Calculated properties

Compound; Symmetry; Functional; Result
NbSiB; Cmcm, orthorhombic; r2SCAN; magnetic moment per atom 0.00 μB per atom
K2PbF6 (potassium hexafluoroplumbate); P-3m1, trigonal; r2SCAN; V/N 15.9 Å3/atom
Li2AuSn2; I4_1/amd, tetragonal; r²SCAN, from the optical spectrum; Drude plasma energy ħω_p 4.72 eV
Ac3RuIr2Sn3; P-62m; BEEF-vdW; V/N 25.3 Å3/atom